First-principles data

r²SCAN+rVV10 run on wurtzite AlN with B on 8.33% of the cation sites, (0001) film at +1% biaxial strain, one quasi-random Al44B4N48 cell finished: mean Bader charge of Al = 2.50 e, mean Bader charge of B = 2.18 e, mean Bader charge of N = -2.47 e
r²SCAN+rVV10 run on Al0.75Sc0.25N, layered hexagonal, buckling suppressed by constraint, La dopant on 8.33% of cation sites, epitaxially strained to the (0001) plane of the wurtzite phase at +1% biaxial strain, single Al32Sc12La4N48 SQS finished: mean Bader charge of Al = 2.50 e, mean Bader charge of La = 1.74 e, mean Bader charge of Sc = 1.86 e, mean Bader charge of N = -2.28 e
r²SCAN+rVV10 run on cubic zinc-blende AlN with 16.7% of the cations substituted by B, fully relaxed, single Al40B8N48 SQS finished: mean Bader charge of Al = 2.49 e, mean Bader charge of B = 2.18 e, mean Bader charge of N = -2.44 e
r²SCAN+rVV10 run on rock salt Al0.67Sc0.33N with Ca on 8.33% of the cation sites and O on 8.33% of the anion sites, stress-free, one quasi-random Al28Sc16Ca4N44O4 cell finished: mean Bader charge of Al = 2.51 e, mean Bader charge of Sc = 1.90 e, mean Bader charge of Ca = 1.41 e, mean Bader charge of N = -2.27 e, mean Bader charge of O = -1.61 e
r²SCAN+rVV10 run on layered hexagonal (held flat) Al0.83Sc0.17N with Ga on 16.7% of the cation sites, stress-free, one quasi-random Al32Sc8Ga8N48 cell finished: mean Bader charge of Al = 2.52 e, mean Bader charge of Ga = 1.72 e, mean Bader charge of Sc = 1.89 e, mean Bader charge of N = -2.28 e
r²SCAN+rVV10 run on polar orthorhombic (Pca21) ZrO2 with Al on 12.5% of the cation sites and F on 6.25% of the anion sites, fully relaxed, single Zr28Al4O60F4 SQS (remark: the polar phase is strongly distorted; a more distorted form of the stress-free polar phase is lower) finished: mean Bader charge of Al = 2.60 e, mean Bader charge of Zr = 2.69 e, mean Bader charge of O = -1.37 e, mean Bader charge of F = -0.86 e
r²SCAN+rVV10 run on zinc blende AlN co-doped with 4.17% Ca and 2.08% V on the cation sites, fully relaxed, single Al45Ca2VN48 SQS finished: mean Bader charge of Al = 2.49 e, mean Bader charge of V = 2.00 e, mean Bader charge of Ca = 1.40 e, mean Bader charge of N = -2.43 e
r²SCAN+rVV10 run on cubic (zinc blende) Al0.67Sc0.33N with 6.25 cation% substitutional Ca and compensating N vacancies (2.08% of N sites), fully relaxed, single Al29Sc16Ca3N47 SQS finished: mean Bader charge of Al = 2.47 e, mean Bader charge of Sc = 1.86 e, mean Bader charge of Ca = 1.42 e, mean Bader charge of N = -2.25 e